Relaxed structures from a DFT study of Au on Ge's site at the 30° Shockley partial in Ge (Fd-3m)

They can include metastable forms and reference structures, such as a clean host or a free molecule. Learned potentials proposed many of the starting structures, and made any amorphous part.

The defect in the dipole's cell (AuGe575, charge -1), relaxed in r2SCAN:
576
Lattice="21.4749 -19.7064 0.976 20.3655 19.7064 -0.8394 0 0 16.0607" pbc="T T T"
Ge 12.513 9.42 -0.338
Ge 28.774 10.254 -0.295
Ge 17.225 6.144 -0.162
Ge 26.477 6.973 -0.196
Ge 26.475 9.425 -0.205
Ge 14.855 10.224 -0.207
Ge 21.857 10.223 -0.229
Ge 14.901 12.695 -0.181
Ge 21.941 2.858 -0.056
Ge 17.278 3.685 -0.095
Ge 24.241 3.691 -0.087
Ge 24.171 6.146 -0.136
Ge 19.546 6.96 -0.132
Ge 19.532 9.42 -0.146
Ge 21.857 12.681 -0.114
Ge 17.252 13.49 -0.097
Ge 24.171 13.511 -0.14
Ge 24.209 15.969 -0.073
Ge 17.295 15.957 -0.032
Ge 19.633 16.793 -0.006
Ge 19.747 -0.419 0.085
Ge 15.2 0.403 0.072
Ge 22.045 0.403 0.06
Ge 12.936 -0.431 0.153
Ge 12.972 -2.902 0.285
Ge 26.891 -2.859 0.268
Ge 29.333 -6.946 0.426
Ge 10.752 -6.303 0.455
Ge 31.67 -6.091 0.529
Ge 10.745 -3.896 0.457
Ge 31.672 -3.594 0.467
Ge 8.417 -7.021 0.58
Ge 6.144 -2.893 0.704
Ge 34.046 -2.838 0.884
Ge 6.206 -0.407 0.879
Ge 3.949 0.432 0.977
Ge 41.3 -0.435 1.121
Ge 39.014 0.409 1.178
Ge 4.234 2.89 1.205
Ge 6.602 3.694 1.28
Ge 34.264 -0.388 1.351
Ge 6.647 6.16 1.368
Ge 34.561 3.766 1.496
Ge 34.58 6.206 1.539
Ge 8.997 6.941 1.58
Ge 11.351 10.267 1.643
Ge 32.255 3.001 1.716
Ge 13.705 6.131 1.743
Ge 29.943 7.016 1.669
Ge 29.926 9.455 1.695
Ge 9.602 -0.654 1.791
Ge 11.431 2.807 1.751
Ge 13.749 3.664 1.829
Ge 27.647 6.168 1.803
Ge 16.031 6.948 1.828
Ge 16.046 9.413 1.807
Ge 22.922 9.485 1.798
Ge 25.259 10.225 1.786
Ge 25.324 12.679 1.846
Ge 18.456 2.858 1.937
Ge 25.405 2.882 1.928
Ge 20.768 3.683 1.936
Ge 27.7 3.712 1.857
Ge 20.708 6.138 1.887
Ge 23.002 7.022 1.851
Ge 18.398 10.186 1.903
Ge 18.424 12.655 1.914
Ge 30.091 -0.39 2.017
Ge 25.549 0.422 2.019
Ge 20.761 13.468 1.953
Ge 20.773 15.946 1.992
Ge 23.084 16.812 1.96
Ge 16.286 -0.424 2.134
Ge 23.252 -0.414 2.059
Ge 11.749 0.38 2.134
Ge 18.586 0.405 2.089
Ge 18.765 -16.822 2.195
Ge 21.087 -15.987 2.175
Ge 21.137 -13.527 2.249
Ge 21.07 -3.689 2.209
Ge 16.422 -2.879 2.224
Ge 23.382 -2.869 2.213
Ge 16.523 -12.689 2.307
Ge 23.463 -12.708 2.265
Ge 16.524 -10.238 2.332
Ge 23.481 -10.245 2.296
Ge 18.835 -9.42 2.293
Ge 25.81 -9.431 2.344
Ge 18.814 -6.965 2.279
Ge 25.801 -6.967 2.323
Ge 14.172 -6.168 2.346
Ge 21.127 -6.146 2.268
Ge 14.129 -3.714 2.292
Ge 28.087 -3.678 2.32
Ge 28.13 -6.144 2.405
Ge 9.586 -3.011 2.43
Ge 30.408 -2.818 2.398
Ge 32.242 0.644 2.356
Ge 30.495 -10.279 2.511
Ge 11.884 -9.462 2.456
Ge 11.88 -7.023 2.479
Ge 32.853 -6.952 2.573
Ge 7.259 -6.215 2.603
Ge 7.284 -3.775 2.655
Ge 35.206 -6.173 2.788
Ge 7.586 0.389 2.795
Ge 35.247 -3.704 2.873
Ge 37.619 -2.908 2.955
Ge 2.834 -0.421 2.978
Ge 0.55 0.417 3.045
Ge 37.897 -0.447 3.178
Ge 35.641 0.395 3.275
Ge 7.804 2.833 3.267
Ge 35.698 2.882 3.448
Ge 10.178 6.083 3.625
Ge 33.422 7.011 3.565
Ge 10.175 3.586 3.686
Ge 31.093 3.888 3.69
Ge 31.082 6.295 3.688
Ge 12.512 6.937 3.726
Ge 12.524 9.422 3.679
Ge 28.746 10.236 3.728
Ge 26.476 6.987 3.816
Ge 26.418 9.438 3.803
Ge 14.866 10.229 3.804
Au 21.82 10.248 3.844
Ge 14.894 12.703 3.833
Ge 14.927 2.822 3.881
Ge 28.861 2.898 3.861
Ge 17.242 3.635 3.923
Ge 24.235 3.722 3.929
Ge 17.168 6.077 3.852
Ge 24.157 6.19 3.866
Ge 19.47 6.872 3.881
Ge 19.574 9.285 3.887
Ge 22.018 12.685 3.931
Ge 17.241 13.498 3.904
Ge 24.247 13.604 3.866
Ge 24.272 16.039 3.938
Ge 28.903 0.426 3.996
Ge 21.944 2.868 3.957
Ge 17.283 15.963 3.987
Ge 19.622 16.794 4.007
Ge 19.795 -0.413 4.088
Ge 26.638 -0.409 4.077
Ge 15.06 0.379 4.123
Ge 22.092 0.413 4.063
Ge 22.22 -16.817 4.175
Ge 17.635 -15.985 4.228
Ge 24.56 -15.986 4.197
Ge 17.595 -3.696 4.232
Ge 24.562 -3.694 4.244
Ge 19.898 -2.869 4.204
Ge 12.756 -0.472 4.234
Ge 17.67 -13.526 4.294
Ge 24.619 -13.525 4.276
Ge 19.985 -12.702 4.266
Ge 26.959 -12.713 4.342
Ge 19.993 -10.243 4.296
Ge 15.363 -9.423 4.349
Ge 22.313 -9.426 4.3
Ge 15.346 -6.973 4.341
Ge 22.294 -6.967 4.285
Ge 17.651 -6.15 4.287
Ge 24.616 -6.153 4.313
Ge 12.965 -2.916 4.31
Ge 26.876 -2.858 4.285
Ge 13.063 -10.264 4.429
Ge 26.987 -10.243 4.366
Ge 29.339 -6.948 4.439
Ge 29.327 -9.432 4.488
Ge 10.693 -6.18 4.483
Ge 31.68 -6.096 4.538
Ge 10.678 -3.718 4.492
Ge 31.691 -3.601 4.474
Ge 8.399 -7.023 4.599
Ge 6.219 -2.884 4.708
Ge 6.424 -0.43 4.826
Ge 34.082 -2.86 4.878
Ge 4.108 0.409 4.943
Ge 32.312 0.637 4.923
Ge 41.235 -0.435 5.177
Ge 38.947 0.406 5.249
Ge 4.256 2.879 5.208
Ge 34.449 -0.426 5.256
Ge 6.618 3.681 5.278
Ge 6.657 6.151 5.373
Ge 34.584 3.775 5.476
Ge 34.587 6.212 5.546
Ge 32.287 2.991 5.596
Ge 9.002 6.94 5.591
Ge 29.938 7.021 5.733
Ge 29.924 9.458 5.726
Ge 11.35 10.269 5.656
Ge 11.4 2.79 5.785
Ge 13.695 6.119 5.77
Ge 27.641 6.17 5.817
Ge 16.025 6.941 5.844
Ge 16.033 9.409 5.829
Ge 18.38 10.186 5.84
Ge 25.237 10.234 5.827
Ge 30.264 -0.364 5.922
Ge 18.458 2.856 5.949
Ge 25.399 2.883 5.94
Ge 13.733 3.646 5.851
Ge 27.694 3.715 5.864
Ge 20.702 6.131 5.887
Ge 22.987 7.03 5.872
Ge 22.886 9.503 5.926
Ge 18.429 12.656 5.884
Ge 25.315 12.684 5.862
Ge 20.758 13.505 5.888
Ge 20.77 3.678 5.958
Ge 20.774 15.97 5.998
Ge 23.095 16.82 5.965
Ge 16.323 -0.427 6.099
Ge 23.224 -0.415 6.106
Ge 18.613 0.405 6.074
Ge 25.51 0.424 6.078
Ge 18.755 -16.823 6.219
Ge 21.079 -15.984 6.198
Ge 21.067 -3.69 6.226
Ge 16.426 -2.881 6.232
Ge 23.377 -2.87 6.23
Ge 21.132 -13.525 6.268
Ge 16.528 -12.685 6.314
Ge 23.459 -12.701 6.283
Ge 16.525 -10.235 6.345
Ge 23.482 -10.24 6.312
Ge 18.837 -9.418 6.309
Ge 18.812 -6.964 6.298
Ge 25.809 -6.958 6.336
Ge 21.125 -6.147 6.286
Ge 14.135 -3.719 6.313
Ge 28.105 -3.66 6.328
Ge 11.571 0.353 6.258
Ge 11.884 -9.466 6.438
Ge 25.813 -9.424 6.361
Ge 11.884 -7.029 6.441
Ge 14.177 -6.172 6.354
Ge 28.142 -6.132 6.414
Ge 30.439 -2.8 6.397
Ge 30.497 -10.28 6.524
Ge 32.847 -6.95 6.592
Ge 7.253 -6.22 6.637
Ge 9.552 -3 6.587
Ge 7.258 -3.782 6.705
Ge 35.196 -6.166 6.807
Ge 35.234 -3.695 6.906
Ge 2.905 -0.415 6.941
Ge 7.399 0.426 6.934
Ge 37.597 -2.896 6.976
Ge 0.616 0.419 7.012
Ge 37.746 -0.425 7.242
Ge 9.53 -0.648 7.263
Ge 7.767 2.855 7.31
Ge 35.444 0.444 7.357
Ge 35.654 2.912 7.472
Ge 10.165 6.087 7.646
Ge 33.426 7.011 7.577
Ge 10.154 3.594 7.71
Ge 31.151 3.702 7.686
Ge 31.13 6.166 7.69
Ge 12.502 6.938 7.744
Ge 12.511 9.421 7.696
Ge 28.759 10.256 7.741
Ge 26.471 6.976 7.829
Ge 26.449 9.428 7.813
Ge 14.851 10.228 7.817
Ge 14.9 12.698 7.836
Ge 29.071 0.45 7.946
Ge 14.963 2.851 7.895
Ge 28.861 2.899 7.866
Ge 17.277 3.685 7.935
Ge 24.236 3.699 7.943
Ge 17.223 6.144 7.867
Ge 24.161 6.159 7.872
Ge 19.544 6.96 7.893
Ge 19.519 9.421 7.89
Ge 21.847 12.701 7.931
Ge 17.252 13.496 7.889
Ge 24.167 13.516 7.885
Ge 21.94 2.857 7.975
Ge 21.836 10.243 7.965
Ge 17.294 15.963 7.985
Ge 24.208 15.973 7.957
Ge 19.627 16.814 8.013
Ge 19.746 -0.419 8.117
Ge 26.763 -0.406 8.054
Ge 15.199 0.403 8.103
Ge 22.045 0.402 8.094
Ge 22.235 -16.815 8.182
Ge 17.614 -15.986 8.246
Ge 24.574 -15.988 8.201
Ge 19.89 -2.873 8.222
Ge 12.935 -0.431 8.184
Ge 17.659 -13.526 8.31
Ge 24.626 -13.526 8.284
Ge 19.978 -12.704 8.283
Ge 19.994 -10.244 8.311
Ge 22.315 -9.424 8.316
Ge 22.301 -6.965 8.299
Ge 17.64 -6.151 8.305
Ge 24.624 -6.147 8.326
Ge 17.587 -3.696 8.25
Ge 24.569 -3.687 8.256
Ge 12.972 -2.903 8.319
Ge 26.891 -2.86 8.295
Ge 26.966 -12.721 8.351
Ge 13.045 -10.248 8.441
Ge 26.989 -10.249 8.379
Ge 15.358 -9.431 8.363
Ge 15.335 -6.98 8.359
Ge 29.326 -9.432 8.502
Ge 29.334 -6.947 8.455
Ge 10.752 -6.304 8.491
Ge 10.745 -3.897 8.492
Ge 31.672 -3.593 8.495
Ge 8.415 -7.02 8.615
Ge 31.67 -6.091 8.556
Ge 6.144 -2.892 8.733
Ge 34.046 -2.837 8.91
Ge 6.205 -0.406 8.91
Ge 3.949 0.435 9.013
Ge 41.297 -0.421 9.147
Ge 39.011 0.416 9.205
Ge 4.233 2.891 9.237
Ge 6.601 3.693 9.316
Ge 34.264 -0.387 9.379
Ge 6.646 6.159 9.402
Ge 34.561 3.766 9.524
Ge 34.58 6.205 9.566
Ge 8.995 6.942 9.612
Ge 32.255 3 9.744
Ge 29.948 7.013 9.695
Ge 29.939 9.452 9.716
Ge 11.344 10.27 9.673
Ge 9.6 -0.655 9.828
Ge 11.434 2.81 9.785
Ge 13.711 6.136 9.778
Ge 27.653 6.163 9.824
Ge 16.023 9.422 9.842
Ge 25.312 10.23 9.846
Ge 25.412 2.869 9.948
Ge 13.754 3.67 9.862
Ge 27.704 3.707 9.884
Ge 20.709 6.139 9.911
Ge 16.039 6.957 9.858
Ge 23.022 6.958 9.9
Ge 23.004 9.41 9.923
Ge 18.351 10.231 9.892
Ge 18.381 12.694 9.921
Ge 25.312 12.681 9.873
Ge 20.704 13.529 9.944
Ge 30.091 -0.391 10.045
Ge 25.553 0.412 10.044
Ge 18.458 2.862 9.967
Ge 20.771 3.682 9.971
Ge 20.752 15.985 10.017
Ge 23.077 16.809 9.99
Ge 23.254 -0.418 10.089
Ge 18.587 0.408 10.122
Ge 18.763 -16.817 10.225
Ge 21.086 -15.985 10.205
Ge 21.071 -3.691 10.239
Ge 23.383 -2.872 10.243
Ge 16.288 -0.421 10.164
Ge 11.749 0.382 10.164
Ge 21.136 -13.526 10.279
Ge 16.523 -12.69 10.335
Ge 23.463 -12.707 10.295
Ge 23.481 -10.245 10.326
Ge 18.837 -9.421 10.321
Ge 18.815 -6.967 10.309
Ge 21.128 -6.147 10.298
Ge 14.132 -3.713 10.323
Ge 28.088 -3.678 10.347
Ge 16.424 -2.877 10.256
Ge 16.526 -10.239 10.359
Ge 25.81 -9.431 10.373
Ge 25.802 -6.967 10.352
Ge 14.176 -6.167 10.377
Ge 28.132 -6.144 10.434
Ge 30.409 -2.818 10.427
Ge 32.242 0.643 10.385
Ge 30.491 -10.277 10.542
Ge 11.895 -9.462 10.481
Ge 11.885 -7.024 10.51
Ge 9.583 -3.012 10.466
Ge 32.852 -6.95 10.601
Ge 7.255 -6.218 10.641
Ge 7.278 -3.778 10.686
Ge 35.206 -6.169 10.809
Ge 7.579 0.376 10.834
Ge 35.245 -3.702 10.9
Ge 37.616 -2.906 10.977
Ge 2.831 -0.424 11.012
Ge 0.547 0.42 11.075
Ge 37.897 -0.444 11.205
Ge 35.64 0.395 11.303
Ge 7.8 2.824 11.303
Ge 35.696 2.883 11.479
Ge 33.425 7.01 11.594
Ge 10.171 3.584 11.717
Ge 31.096 3.886 11.719
Ge 10.175 6.081 11.655
Ge 31.085 6.293 11.716
Ge 12.511 9.423 11.712
Ge 12.509 6.938 11.757
Ge 26.499 6.971 11.846
Ge 26.484 9.424 11.838
Ge 14.847 10.238 11.837
Ge 28.793 10.237 11.758
Ge 14.95 2.854 11.914
Ge 28.865 2.895 11.89
Ge 17.217 6.14 11.884
Ge 24.196 6.133 11.9
Ge 19.541 6.955 11.912
Ge 19.521 9.415 11.9
Ge 21.841 10.238 11.894
Ge 14.879 12.71 11.864
Ge 21.859 12.698 11.935
Ge 17.221 13.513 11.934
Ge 24.18 13.514 11.901
Ge 28.904 0.423 12.025
Ge 21.949 2.862 11.988
Ge 17.272 3.68 11.953
Ge 24.253 3.68 11.957
Ge 17.272 15.975 12.017
Ge 24.225 15.974 11.967
Ge 19.607 16.813 12.039
Ge 19.796 -0.415 12.118
Ge 26.64 -0.414 12.106
Ge 22.094 0.408 12.094
Ge 22.219 -16.815 12.205
Ge 24.558 -15.984 12.228
Ge 19.899 -2.87 12.235
Ge 15.075 0.401 12.152
Ge 17.633 -15.982 12.258
Ge 17.669 -13.524 12.324
Ge 24.617 -13.523 12.307
Ge 19.985 -12.703 12.297
Ge 19.993 -10.244 12.327
Ge 22.313 -9.427 12.33
Ge 22.295 -6.968 12.315
Ge 17.654 -6.151 12.317
Ge 24.617 -6.154 12.343
Ge 17.598 -3.697 12.263
Ge 24.563 -3.696 12.275
Ge 12.973 -2.904 12.339
Ge 26.878 -2.862 12.315
Ge 12.769 -0.456 12.263
Ge 26.956 -12.711 12.373
Ge 26.984 -10.242 12.397
Ge 15.37 -9.424 12.377
Ge 15.349 -6.974 12.371
Ge 13.071 -10.266 12.456
Ge 29.323 -9.429 12.52
Ge 29.34 -6.946 12.469
Ge 10.702 -6.175 12.514
Ge 10.686 -3.712 12.523
Ge 31.692 -3.6 12.505
Ge 8.408 -7.021 12.63
Ge 31.682 -6.094 12.569
Ge 6.185 -2.926 12.74
Ge 34.084 -2.86 12.91
Ge 6.4 -0.458 12.855
Ge 4.099 0.41 12.973
Ge 32.313 0.637 12.953
Ge 41.227 -0.423 13.208
Ge 4.254 2.878 13.238
Ge 34.45 -0.425 13.286
Ge 38.94 0.411 13.28
Ge 6.614 3.681 13.307
Ge 6.654 6.151 13.403
Ge 34.584 3.775 13.508
Ge 32.287 2.99 13.628
Ge 34.587 6.212 13.578
Ge 8.999 6.94 13.62
Ge 11.343 10.27 13.689
Ge 11.403 2.792 13.814
Ge 13.7 6.124 13.797
Ge 29.947 7.018 13.765
Ge 29.951 9.455 13.759
Ge 13.736 3.652 13.882
Ge 27.7 3.708 13.896
Ge 20.713 6.14 13.926
Ge 27.652 6.164 13.855
Ge 16.032 6.949 13.876
Ge 23.027 6.954 13.902
Ge 16.023 9.416 13.853
Ge 23.006 9.405 13.854
Ge 18.355 10.224 13.907
Ge 25.315 10.223 13.853
Ge 18.388 12.686 13.935
Ge 25.308 12.673 13.897
Ge 30.265 -0.364 13.954
Ge 18.464 2.863 13.98
Ge 25.411 2.866 13.977
Ge 20.774 3.683 13.984
Ge 20.713 13.519 13.954
Ge 20.763 15.976 14.021
Ge 23.09 16.809 13.997
Ge 16.327 -0.422 14.129
Ge 23.226 -0.419 14.137
Ge 18.616 0.409 14.102
Ge 25.516 0.411 14.111
Ge 21.077 -15.987 14.229
Ge 18.751 -16.82 14.25
Ge 21.131 -13.526 14.299
Ge 16.528 -12.685 14.346
Ge 23.457 -12.701 14.315
Ge 23.48 -10.239 14.343
Ge 18.837 -9.419 14.34
Ge 18.813 -6.966 14.329
Ge 21.126 -6.148 14.316
Ge 14.139 -3.715 14.342
Ge 21.068 -3.692 14.256
Ge 16.429 -2.878 14.261
Ge 23.379 -2.873 14.26
Ge 11.574 0.356 14.287
Ge 16.525 -10.236 14.377
Ge 25.811 -9.423 14.392
Ge 25.809 -6.957 14.367
Ge 14.182 -6.169 14.383
Ge 28.143 -6.131 14.446
Ge 28.105 -3.659 14.36
Ge 30.44 -2.8 14.429
Ge 11.903 -9.466 14.467
Ge 11.891 -7.029 14.47
Ge 30.491 -10.28 14.555
Ge 32.846 -6.95 14.626
Ge 9.55 -3 14.612
Ge 7.248 -6.225 14.662
Ge 7.255 -3.787 14.735
Ge 35.196 -6.165 14.848
Ge 35.232 -3.694 14.941
Ge 37.596 -2.9 15.017
Ge 2.901 -0.423 14.967
Ge 0.614 0.414 15.046
Ge 7.392 0.413 14.956
Ge 9.529 -0.648 15.286
Ge 37.746 -0.427 15.276
Ge 7.762 2.847 15.334
Ge 35.444 0.443 15.39
Ge 35.654 2.911 15.504
Ge 33.427 7.011 15.61
Ge 10.15 3.589 15.737
Ge 31.152 3.703 15.719
Ge 10.163 6.084 15.672
Ge 31.131 6.166 15.727
Ge 12.5 6.936 15.771
Ge 14.965 2.851 15.925
Ge 28.862 2.899 15.903
Ge 29.072 0.45 15.979
Ge 26.763 -0.405 16.092
Ge 22.235 -16.819 16.215
Ge 24.572 -15.988 16.232
Ge 17.613 -15.986 16.28
Ge 17.659 -13.526 16.343
Ge 24.625 -13.526 16.314
Ge 19.977 -12.704 16.315
Ge 19.993 -10.245 16.343
Ge 22.313 -9.424 16.348
Ge 22.3 -6.965 16.33
Ge 17.64 -6.151 16.335
Ge 17.587 -3.695 16.28
Ge 24.569 -3.687 16.288
Ge 19.89 -2.873 16.251
Ge 26.965 -12.719 16.381
Ge 26.987 -10.247 16.409
Ge 15.358 -9.431 16.397
Ge 15.335 -6.98 16.39
Ge 24.624 -6.147 16.358
Ge 13.046 -10.247 16.479
Ge 29.325 -9.432 16.534
